r²SCAN+rVV10 run on Y3Se2S2 [C2/m] finished: interband ε2 (0.5 eV) = 3.9, interband ε2 (0.75 eV) = 4.3, interband ε2 (1 eV) = 2.4, interband ε2 (1.25 eV) = 3.2, interband ε2 (1.5 eV) = 2.0, interband ε2 (2 eV) = 0.64
r²SCAN shifted to the HSE06 gap run on BaZr2O5 [C2/m] finished: refractive index at 589 nm (nearly perpendicular to the bc plane) = 2.00, refractive index at 589 nm (along b) = 2.01, refractive index at 589 nm (at 6° from c) = 2.01
r2SCAN run on TiNb3Ga2 [Cmmm] finished: colour CIELAB (L*) = 79, colour CIELAB (a*) = 0.00, colour CIELAB (b*) = 2, colour CIELAB (C*) = 3
r2SCAN run on ScPtCu2 [Pmmn] finished: reflectance (450 nm) = 52 %, reflectance (550 nm) = 47 %, reflectance (633 nm) = 46 %, reflectance (650 nm) = 45 %
r²SCAN+U run on Ti2(SO4)3 [P-1] finished: mean electron mass = 12.00 m_e
HSE06 run on HgGeWO6 [P312] finished: calculated least direct gap = 3.59 eV, calculated band gap with spin-orbit coupling = 3.00 eV, calculated least direct gap with spin-orbit coupling = 3.51 eV
r2SCAN run on LaNiRuSi2 [I-4m2] finished: wavelength (dip in reflectance) = 540 nm, reflectance (dip in reflectance) = 45 %
r2SCAN run on Sm-type Gd finished: net moment = 0.00 μB/atom; vs experiment: Gd (hexagonal, P63/mmc): saturation moment per atom = 7.35 μB
r²SCAN+U shifted to the HSE06 gap run on NiAlTeO6 [P42nm] finished: calculated onset above band gap = 0.06 eV, onset of direct absorption at 10 per μm = 2.79 eV, direct absorption at 589 nm = 0.00 per μm, efficiency of an ideal solar cell 0.5 μm thick by direct absorption = 17.9 %
r²SCAN+U run on EuVF6 [R-3] finished: calculated whole band gap of the insulating spin = 6.12 eV
r²SCAN+U run on Sr2La2CoW2O12 [R-3m] finished: effective density of valence states at 300 K = 4e+20 per cm³, distance to the next valence band of its spin = 0.15 eV, distance to the valence top of the other spin = 0.35 eV
r2SCAN run on TaGa2 [Cmcm] finished: interband ε2 (3 eV) = 17, interband ε2 (5 eV) = 18
r²SCAN+rVV10 run on C4H10O6Zn [C2/c] finished: mean Bader basin volume (Zn) = 9.7 Å³, mean Bader basin volume (H) = 4.4 Å³, mean Bader basin volume (C) = 8.1 Å³, mean Bader basin volume (O) = 16.5 Å³
r²SCAN+rVV10 run on Sr2Sc2Bi2S [I4/mmm] finished: magnetisation = 0.080 T, spin polarisation at Fermi level = 65 %
r2SCAN run on Sc6SbTe2 [Pnma] finished: states at Fermi level with spin-orbit coupling = 0.70 per eV per atom
r2SCAN run on BaAg3In3 [Pmmn] finished: energy of formation = -0.31 eV/atom
r2SCAN run on Ta4GaSiC2 [P-6m2] finished: interband ε2 (0.5 eV) = 30, interband ε2 (0.75 eV) = 39, interband ε2 (1 eV) = 37, interband ε2 (1.25 eV) = 32, interband ε2 (1.5 eV) = 29, interband ε2 (2 eV) = 21
r²SCAN+U run on W2(PO4)3 [R-3] finished: nearest neighbours (P–O) = 1.52 Å, nearest neighbours (W–O) = 1.94 Å
r2SCAN run on FeGeSe [P21/c] finished: bulk over shear modulus = 1.22, longitudinal sound speed = 6.01 km/s, transverse sound speed = 3.76 km/s, mean sound speed = 4.14 km/s, Debye temperature = 495 K, minimum lattice thermal conductivity = 1.2 W/(m K)
HSE06 run on LaYO3 [C2] finished: calculated band gap = 4.84 eV
r²SCAN shifted to the HSE06 gap run on Y3Ag4MnS8 [C2/m] finished: calculated onset above band gap = 0.37 eV, onset of direct absorption at 10 per μm = 1.32 eV, direct absorption at 589 nm = 11 per μm, efficiency of an ideal solar cell 0.5 μm thick by direct absorption = 13.2 %
r2SCAN run on ordered Hf1.5Zr0.5Au [P4mm] finished: mean interband ε2 from 800 to 2500 nm = 34
r2SCAN run on Ca2Au4Zn3Al [P-4m2] finished: mean Bader charge (Ca) = 1.48 e, mean Bader charge (Au) = -1.34 e, mean Bader charge (Zn) = 0.27 e, mean Bader charge (Al) = 1.58 e
r2SCAN run on Ru4Ga3B2 [P4/mmm] finished: energy of formation = -0.32 eV/atom